First-principles data

Formula, Space group, Case, Functional, Remark, Formation energy per atom [eV atom⁻¹], lab value
PbSiC2, R3m, -, optB88-vdW, -, 0.8, -
CoPtGe₂Si₂, R3̄m, -, PBEsol, -, -0.4, -
SnSiGe2, P-4m2, -, RPBE, -, 0.1, -
copper indium diselenide (CuInSe₂), -, 2D form, PBEsol+D3(BJ), -, 0.0, -
VNbSi₂, R3̄m, -, PBEsol, -, -0.2, -
ZrW₂N₃, I4/mmm, -, AM05, doubtful: it includes the strain energy of another functional's geometry, -0.5, -
ruthenium diselenide (RuSe₂), Pnnm, -, SevenNet-l3i5+D3(BJ) (machine-learned potential), -, -0.4, "RuSe2 (Pa-3): formation enthalpy -170.55 kJ/mol, or -0.5892 eV/atom"
Sc₄Cr₆RuGe₆, I4mm, -, PBE, -, -0.3, -
AlCu2InO4, P2/m, -, MACE-MPA-0 (machine-learned potential), -, -1.7, -
Sn2Cd2Se3Te, P4/mmm, -, r2SCAN, -, -0.5, -
InAlPBr, P4mm, -, LDA, doubtful: it includes the strain energy of another functional's geometry, -0.3, -
cubic caesium germanium iodide, Pm3̄m, -, PBEsol, -, -1.0, -
Mo2SiGe3, Amm2, -, r2SCAN, doubtful: it includes the strain energy of another functional's geometry, -0.2, -
CoCuNiSn, F4̄3m, -, r2SCAN+rVV10, doubtful: it includes the strain energy of another functional's geometry, 0.1, -
Sn2SiGe3, Cm, -, revPBE, doubtful: it includes the strain energy of another functional's geometry, 0.1, -
copper(I) aluminate (CuAlO₂), R3̄m, -, PBEsol, -, -1.9, -